Simulation summary

| Crystal | Space group | Case | Functional | Remark | Calculated direct band gap [eV] |
|---|---|---|---|---|---|
| Rb4Au2O | C2/m | (010) surface, 6.5 Å film | HISS+SOC | - | 2.049 |
| VNICl3 | P-1, No. 2 | 2D sheet, 1 layer | HLE17 | - | 1.301 |
| HgZn2SSe2 | Cm | (010) surface, 8.0 Å film | SCAN+rVV10 | - | 1.681 |
| arsenopyrite-type FeAsTe | - | (010) facet, 9.1 Å film | HSE06 hybrid DFT | - | 1.355 |
| Sr3BaS4 | P4/mmm, No. 123 | - | r2SCAN+D3(BJ) | - | 2.708 |
| InSbSe | Pm, No. 6 | - | HSE06+D3 | - | 1.716 |
| PtZrSSe3 | Cm, No. 8 | 2D sheet, 2 layers | r2SCAN+rVV10 | - | 0.676 |
| NaKGe2As2 | - | (11-20)-oriented film, about 8 Å thick, with Li for the outermost Na | HSE06 hybrid DFT | doubtful: the cells may differ in a second way, such as a distortion that only some of them made, so their differences needn't come from the stated change | 1.438 |